Computed values

With DFT-r2SCAN, we obtain for the (112) face of tetragonal copper(II) oxide (CuO) (#131) (top layer CuO, then CuO) a mean in-plane tensile surface stress of 0.7 N/m.

Calculations on the (01-1) surface of K2CdCr2O8·2H2O (P-1) (ending in KH over O) with DFT-r2SCAN yield a mean in-plane tensile surface stress of 0.0 N/m.

With DFT-r2SCAN, we obtain for tetragonal Pd8Al21(101) (#88) (top layer Al, then PdAl2) a mean in-plane tensile surface stress of 1.7 N/m.

With DFT-r2SCAN, we obtain for tetragonal Nb4VSi3(101) (#140) (top layer Nb, then Si) a mean in-plane tensile surface stress of 1.0 N/m.

Calculations on triclinic Pb2(HF2)(PF6)F2(111) (#2) (top layer 3 F, then PbF) with r2SCAN+rVV10 yield a mean in-plane tensile surface stress of 0.2 N/m.

Calculations on hexagonal YCuAl(10-10) (#189) (top layer Y, then Cu) with DFT-r2SCAN yield a mean in-plane tensile surface stress of 1.0 N/m.

Calculations on triclinic Li2CuW2O8(101) (#2) (top layer Li, then O and O) with DFT-r2SCAN yield a mean in-plane tensile surface stress of 0.3 N/m.

With DFT-r2SCAN, we obtain for the (001) surface of Ti5NbBi2 (P-4m2) (ending in half a plane of Ti over Bi) a mean in-plane tensile surface stress of 1.9 N/m.

With DFT-r2SCAN, we obtain for the (001) surface of Zr5NbC5 (C2/m) (ending in half a plane of Zr over ZrC) a mean in-plane tensile surface stress of 1.3 N/m.

With DFT-r2SCAN, we obtain for tetragonal TiNbN2(100) (#123) (top layer half a layer of NbN, then TiN) a mean in-plane tensile surface stress of 2.7 N/m.

Calculations on tetragonal MgRu2O6(110) (#136) (top layer 2 O, then O) with DFT-r2SCAN yield a mean in-plane tensile surface stress of 0.6 N/m.

With r2SCAN+rVV10, we obtain for triclinic AgTa2F12(101) (#2) (top layer 2 F, then F) a mean in-plane tensile surface stress of 0.2 N/m.